{"formula": "Mg₃SrGeN₄(010)", "sg": "No. 8", "xc": "r2SCAN meta-GGA", "valence band maximum below the vacuum level [eV]": 3.9}
{"formula": "AlSiO₃(101̄0)", "sg": "No. 162", "xc": "r2SCAN+rVV10", "valence band maximum below the vacuum level [eV]": 6.1}
{"formula": "silver mercury aluminum telluride AgHg₂AlTe₄", "sg": "No. 121", "case": "(001)-oriented surface", "xc": "r2SCAN meta-GGA", "valence band maximum below the vacuum level [eV]": 5.3}
{"formula": "SnAg₂Se₂S(100)", "sg": "No. 36", "xc": "r2SCAN+rVV10", "valence band maximum below the vacuum level [eV]": 5.6}
{"formula": "strontium thorium oxide Sr₂ThO₄", "sg": "No. 55", "case": "(010)-oriented surface", "xc": "r2SCAN meta-GGA", "valence band maximum below the vacuum level [eV]": 4.2}
{"formula": "LuTaO4", "sg": "P2/c", "case": "(010) surface", "xc": "r2SCAN meta-GGA", "valence band maximum below the vacuum level [eV]": 8.0}
{"formula": "ZnBaSbF(102)", "sg": "No. 129", "xc": "r2SCAN meta-GGA", "valence band maximum below the vacuum level [eV]": 3.3}
{"formula": "zincblende CdS(110)", "sg": "No. 216", "experimental value": "CdS (phase not stated): ionisation energy = 6.7 eV (single crystal, (110) face, 1x1 surface)", "xc": "r2SCAN meta-GGA", "valence band maximum below the vacuum level [eV]": 6.2}
{"formula": "SnAg₂Te₂Se(100)", "sg": "No. 36", "xc": "r2SCAN+rVV10", "valence band maximum below the vacuum level [eV]": 5.1}
{"formula": "gadolinium zirconium oxide Gd₂ZrO₅", "sg": "No. 14", "case": "(211̄)-oriented surface", "xc": "r2SCAN meta-GGA", "valence band maximum below the vacuum level [eV]": 6.1}
{"formula": "barium indium telluride BaIn₂Te₄", "sg": "No. 66", "case": "(011)-oriented surface", "xc": "r2SCAN meta-GGA", "valence band maximum below the vacuum level [eV]": 5.8}
{"formula": "M-type TaGdO₄(010)", "xc": "r2SCAN meta-GGA", "valence band maximum below the vacuum level [eV]": 7.7}
{"formula": "bismuth indium tantalum oxide BiInTa₂O₈", "sg": "No. 2", "case": "(001)-oriented surface", "xc": "r2SCAN+rVV10", "valence band maximum below the vacuum level [eV]": 6.2}
{"formula": "Y3ScO6", "sg": "R-3", "case": "(21-34) surface", "xc": "r2SCAN meta-GGA", "valence band maximum below the vacuum level [eV]": 4.8}
{"formula": "calcium lead selenide Ca₃PbSe₄", "sg": "No. 47", "case": "(102)-oriented surface", "xc": "r2SCAN+rVV10", "valence band maximum below the vacuum level [eV]": 4.5}
{"formula": "ordered Hg₀.₂₅Zn₀.₇₅Se(010)", "sg": "No. 31", "xc": "r2SCAN+rVV10", "valence band maximum below the vacuum level [eV]": 5.8}
{"formula": "iron vanadium molybdenum oxide FeVMoO₇", "sg": "No. 2", "case": "(010)-oriented surface", "xc": "r2SCAN+U", "valence band maximum below the vacuum level [eV]": 7.7}
{"formula": "Ba2NiWO6", "sg": "Fm-3m", "case": "(111) surface", "xc": "r2SCAN+U", "valence band maximum below the vacuum level [eV]": 4.6}
{"formula": "calcite (CaCO₃)", "case": "(101̄4)-oriented surface", "xc": "r2SCAN+rVV10", "valence band maximum below the vacuum level [eV]": 6.0}
{"formula": "antifluorite Li₂Te(111)", "xc": "r2SCAN+rVV10", "valence band maximum below the vacuum level [eV]": 4.7}
{"formula": "CuCrO2", "sg": "R-3m", "case": "(01-12) surface", "xc": "r2SCAN+U", "valence band maximum below the vacuum level [eV]": 5.2}
{"formula": "wurtzite ZnS(112̄0)", "sg": "No. 186", "experimental value": "ZnS (phase not stated): ionisation energy = 7.5 eV (photothreshold)", "xc": "r2SCAN meta-GGA", "valence band maximum below the vacuum level [eV]": 6.4}
{"formula": "indium aluminum telluride InAlTe₃", "sg": "No. 9", "case": "(010)-oriented surface", "xc": "r2SCAN meta-GGA", "valence band maximum below the vacuum level [eV]": 5.2}
{"formula": "ordered CdTe₀.₂₅Se₀.₇₅(112̄0)", "sg": "No. 160", "xc": "r2SCAN+rVV10", "valence band maximum below the vacuum level [eV]": 5.8}